First-principles data

With ωB97X-D3(BJ), we obtain for the gas-phase protolysis GeCl4 + (CH3)2NNH2 → GeCl3NHN(CH3)2 + HCl an activation entropy at 298 K and 1 bar (from separated reactants, singlet path) of -170.6 J/(mol K) and a zero-point contribution to the activation enthalpy (from separated reactants, singlet path) of -0.9 kJ/mol. With ωB97X-D3(BJ), we obtain for the gas-phase oxidative addition Ir(EtCp)(CO) + SiH4 → IrH(EtCp)(SiH3)(CO) an activation entropy at 298 K and 1 bar (from separated reactants, triplet path) of -143.6 J/(mol K) and a zero-point contribution to the activation enthalpy (from separated reactants, triplet path) of 0.6 kJ/mol. With ωB97X-D3(BJ), we obtain for the formation of MoCl3 and SiCl4 from MoCl4 and SiCl3 via gas-phase abstraction an activation entropy at 298 K and 1 bar (from separated reactants, quartet path) of -183.2 J/(mol K) and a zero-point contribution to the activation enthalpy (from separated reactants, quartet path) of 3.5 kJ/mol. With ωB97X-D3(BJ), we obtain for the gas-phase ligand exchange MoO2Br2 + Ga(CH3)3 → MoO2(CH3)Br + Ga(CH3)2Br an activation entropy at 298 K and 1 bar (from separated reactants, singlet path) of -186.7 J/(mol K) and a zero-point contribution to the activation enthalpy (from separated reactants, singlet path) of 5.7 kJ/mol. Calculations on the gas-phase ligand-exchange reaction WH2(CH3)4 + SiH4 → WH3(CH3)3 + SiH3CH3 with ωB97X-D3(BJ) yield an activation entropy at 298 K and 1 bar (from separated reactants, singlet path) of -180.9 J/(mol K) and a zero-point contribution to the activation enthalpy (from separated reactants, singlet path) of 18.0 kJ/mol. With ωB97X-D3(BJ), we obtain for the gas-phase ligand-exchange reaction Si(CH3)4 + GeH4 → SiH(CH3)3 + GeH3CH3 an activation entropy at 298 K and 1 bar (from separated reactants, singlet path) of -131.9 J/(mol K) and a zero-point contribution to the activation enthalpy (from separated reactants, singlet path) of 6.8 kJ/mol. Calculations on the gas-phase ligand-exchange reaction TaH2I3 + SiH4 → TaH3I2 + SiH3I with ωB97X-D3(BJ) yield an activation entropy at 298 K and 1 bar (from separated reactants, singlet path) of -153.1 J/(mol K) and a zero-point contribution to the activation enthalpy (from separated reactants, singlet path) of 7.3 kJ/mol. Calculations on the gas-phase protolysis Ni(Me-amd)2 + HCOOH → Ni(Me-amd)(HCOO) + HMe-amd (HMe-amd: N,N'-dimethylacetamidine, Me-amd: N,N'-dimethylacetamidinate) with ωB97X-D3(BJ) (remark: spin-contaminated) yield an activation entropy at 298 K and 1 bar (from separated reactants, singlet path) of -177.3 J/(mol K) and a zero-point contribution to the activation enthalpy (from separated reactants, singlet path) of 3.2 kJ/mol. Calculations on the gas-phase protolysis MoH2Cp2 + H2O2 → MoH(OOH)Cp2 + H2 with ωB97X-D3(BJ) yield an activation entropy at 298 K and 1 bar (from separated reactants, singlet path) of -146.1 J/(mol K) and a zero-point contribution to the activation enthalpy (from separated reactants, singlet path) of -11.2 kJ/mol. With ωB97X-D3(BJ), we obtain for the gas-phase protolysis MoCp2Cl2 + HCOOH → Mo(HCOO)CpCl2 + CpH an activation entropy at 298 K and 1 bar (from separated reactants, singlet path) of -197.4 J/(mol K) and a zero-point contribution to the activation enthalpy (from separated reactants, singlet path) of -9.7 kJ/mol. Calculations on the gas-phase abstraction Cu(Me-amd) + H → Cu(CH3NC(CH2)NCH3) + H2 (Me-amd: N,N'-dimethylacetamidinate) with ωB97X-D3(BJ) yield an activation entropy at 298 K and 1 bar (from separated reactants, doublet path) of -98.7 J/(mol K) and a zero-point contribution to the activation enthalpy (from separated reactants, doublet path) of -6.6 kJ/mol.